Calculated properties

## trigonal RbSrScCl6 (space group P-31c, No. 163)
r2SCAN+rVV10 results
abs(C_Q) for Sr: 23.7 MHz
highest NQR transition frequency for Sr: 3.96 MHz
zz component of the Sc electric-field-gradient tensor in its principal axis system: -0.173 ×10²¹ V/m²
η_Q(Sc): 0.00
abs(C_Q) for Sc: 0.919 MHz
highest NQR transition frequency for Sc: 0.197 MHz

## tetragonal Cs2SrYbAs2 (space group P-4m2, No. 115)
r2SCAN+rVV10 results
abs(C_Q) for Sr: 34.5 MHz
highest NQR transition frequency for Sr: 5.74 MHz
zz component of the As electric-field-gradient tensor in its principal axis system: -4.83 ×10²¹ V/m²
η_Q(As): 0.12
abs(C_Q) for As: 36.3 MHz
highest NQR transition frequency for As: 18.2 MHz

## triclinic C14H13BrF4N2O (space group P-1, No. 2)
r2SCAN+rVV10 results
abs(C_Q) for Br: 643 MHz
highest NQR transition frequency for Br: 322 MHz

## LaCu2Ag (space group R-3m)
r2SCAN results
abs(C_Q) for Cu: 37.3 MHz
highest NQR transition frequency for Cu: 18.7 MHz
zz component of the Ag electric-field-gradient tensor in its principal axis system: 12.4 ×10²¹ V/m²
η_Q(Ag): 0.00

## orthorhombic Na2LiGaBr4 (space group Imma, No. 74)
r2SCAN+rVV10 results
abs(C_Q) for Ga: 1.43 MHz
highest NQR transition frequency for Ga: 0.722 MHz

## cubic SrPtGe (space group P213, No. 198)
r2SCAN results
abs(C_Q) for Ge: 44.7 MHz
highest NQR transition frequency for Ge: 7.46 MHz

## trigonal Ca6N3ICl2 (space group P-3m1, No. 164)
r2SCAN results
abs(C_Q) for Cl: 4.16 MHz
highest NQR transition frequency for Cl: 2.08 MHz

## monoclinic Ca2PtAlO6 (space group P21/c, No. 14)
r2SCAN results
abs(C_Q) for Al: 0.933 MHz
highest NQR transition frequency for Al: 0.271 MHz

## tetragonal MgRuRh6 (space group P4/mmm, No. 123)
r2SCAN results
abs(C_Q) for Ru: 4.28 MHz
highest NQR transition frequency for Ru: 1.28 MHz

## Ta2MoCr (space group P4/mmm)
r2SCAN results
abs(C_Q) for Cr: 3.77 MHz
highest NQR transition frequency for Cr: 1.88 MHz

## Cr3Ni (space group Pm-3n)
r2SCAN results
abs(C_Q) for Ni: 14.3 MHz
highest NQR transition frequency for Ni: 7.13 MHz

## hexagonal Ca5Ga2Al3Sn (space group P-6m2, No. 187)
r2SCAN results
abs(C_Q) for Al: 1.09 MHz
highest NQR transition frequency for Al: 0.293 MHz
zz component of the Sn electric-field-gradient tensor in its principal axis system: 2.27 ×10²¹ V/m²
η_Q(Sn): 0.00

## LiInGeO4 (space group Pnma)
r2SCAN results
abs(C_Q) for In: 111 MHz
highest NQR transition frequency for In: 17.8 MHz
zz component of the Ge electric-field-gradient tensor in its principal axis system: -6.51 ×10²¹ V/m²
η_Q(Ge): 0.85
abs(C_Q) for Ge: 30.8 MHz
highest NQR transition frequency for Ge: 4.82 MHz

## Ca3Be6(B3O10)(BO3)2F (space group P63/m)
r2SCAN results
abs(C_Q) for Be: 0.278 MHz
highest NQR transition frequency for Be: 0.142 MHz
zz component of the F electric-field-gradient tensor in its principal axis system: -2.13 ×10²¹ V/m²
η_Q(F): 0.00

## RbInSiO4 (space group P31c)
r2SCAN results
abs(C_Q) for In: 85.7 MHz
highest NQR transition frequency for In: 14.3 MHz
zz component of the Si electric-field-gradient tensor in its principal axis system: 0.04 ×10²¹ V/m²
η_Q(Si): 0.00

## hexagonal ScCuGe (space group P63mc, No. 186)
r2SCAN results
abs(C_Q) for Cu: 2.28 MHz
highest NQR transition frequency for Cu: 1.14 MHz
zz component of the Ge electric-field-gradient tensor in its principal axis system: 5.21 ×10²¹ V/m²
η_Q(Ge): 0.00
abs(C_Q) for Ge: 24.7 MHz
highest NQR transition frequency for Ge: 4.12 MHz

## tetragonal TiNiPt6 (space group P4/mmm, No. 123)
r2SCAN results
abs(C_Q) for Ni: 39.9 MHz
highest NQR transition frequency for Ni: 20.0 MHz

## Ac2SiBr2 (space group P-3m1)
r2SCAN+rVV10 results
abs(C_Q) for Br: 15.9 MHz
highest NQR transition frequency for Br: 7.94 MHz

## tetragonal Pd7GaAs2Te2 (space group I4/mmm, No. 139)
r2SCAN results
abs(C_Q) for As: 71.5 MHz
highest NQR transition frequency for As: 35.8 MHz
zz component of the Te electric-field-gradient tensor in its principal axis system: -15.3 ×10²¹ V/m²
η_Q(Te): 0.00

## rhombohedral YAgOS (space group R-3m, No. 166)
r2SCAN results
abs(C_Q) for O: 1.27 MHz
highest NQR transition frequency for O: 0.380 MHz
zz component of the S electric-field-gradient tensor in its principal axis system: 5.57 ×10²¹ V/m²
η_Q(S): 0.00
abs(C_Q) for S: 9.35 MHz
highest NQR transition frequency for S: 4.67 MHz

## BaPdZn2Ga (space group P4/mmm)
r2SCAN results
abs(C_Q) for Pd: 14.5 MHz
highest NQR transition frequency for Pd: 4.36 MHz
zz component of the Zn electric-field-gradient tensor in its principal axis system: -12.1 ×10²¹ V/m²
η_Q(Zn): 0.06
abs(C_Q) for Zn: 35.6 MHz
highest NQR transition frequency for Zn: 10.7 MHz

## triclinic Rb2Np3RuO12 (space group P-1, No. 2)
r2SCAN+U results
abs(C_Q) for Ru: 90.6 MHz
highest NQR transition frequency for Ru: 27.0 MHz

## tetragonal Ti2IrPd (space group P4/mmm, No. 123)
r2SCAN results
abs(C_Q) for Pd: 40.6 MHz
highest NQR transition frequency for Pd: 12.2 MHz

## monoclinic KLiCrCl6 (space group C2, No. 5)
r2SCAN+U+rVV10 results
abs(C_Q) for Li: 0.023 MHz
highest NQR transition frequency for Li: 0.012 MHz
zz component of the Cr electric-field-gradient tensor in its principal axis system: -6.36 ×10²¹ V/m²
η_Q(Cr): 0.02
abs(C_Q) for Cr: 23.1 MHz
highest NQR transition frequency for Cr: 11.5 MHz

## trigonal La2Pt4InSn (space group P-3m1, No. 164)
r2SCAN results
abs(C_Q) for In: 304 MHz
highest NQR transition frequency for In: 50.7 MHz
zz component of the Sn electric-field-gradient tensor in its principal axis system: 10.6 ×10²¹ V/m²
η_Q(Sn): 0.00

## hexagonal Fe4ZnGaC2 (space group P-6m2, No. 187)
r2SCAN results
abs(C_Q) for Ga: 42.3 MHz
highest NQR transition frequency for Ga: 21.2 MHz
zz component of the C electric-field-gradient tensor in its principal axis system: 0.48 ×10²¹ V/m²
η_Q(C): 0.00

## tetragonal NbPdZn2 (space group P4/mmm, No. 123)
r2SCAN results
abs(C_Q) for Pd: 30.8 MHz
highest NQR transition frequency for Pd: 9.24 MHz
zz component of the Zn electric-field-gradient tensor in its principal axis system: -2.28 ×10²¹ V/m²
η_Q(Zn): 0.00
abs(C_Q) for Zn: 6.72 MHz
highest NQR transition frequency for Zn: 2.02 MHz

## orthorhombic Tl2USe2S2 (space group Immm, No. 71)
r2SCAN+rVV10 results
abs(C_Q) for S: 2.31 MHz
highest NQR transition frequency for S: 1.19 MHz

## orthorhombic Cs2NaGaP2 (space group Ibam, No. 72)
r2SCAN+rVV10 results
abs(C_Q) for Na: 3.54 MHz
highest NQR transition frequency for Na: 1.81 MHz
zz component of the Ga electric-field-gradient tensor in its principal axis system: 0.55 ×10²¹ V/m²
η_Q(Ga): 0.63
abs(C_Q) for Ga: 2.26 MHz
highest NQR transition frequency for Ga: 1.20 MHz

## monoclinic BaMg3Zn (space group P21/m, No. 11)
r2SCAN results
abs(C_Q) for Zn: 7.74 MHz
highest NQR transition frequency for Zn: 2.31 MHz

## Ta4NiB (space group P4/mcc)
r2SCAN results
abs(C_Q) for Ni: 5.31 MHz
highest NQR transition frequency for Ni: 2.66 MHz
zz component of the B electric-field-gradient tensor in its principal axis system: 1.20 ×10²¹ V/m²
η_Q(B): 0.00
abs(C_Q) for B: 1.18 MHz
highest NQR transition frequency for B: 0.591 MHz

## spinel cadmium ferrite (space group Fd-3m, No. 227)
r2SCAN+U results
abs(C_Q) for O: 0.478 MHz
highest NQR transition frequency for O: 0.137 MHz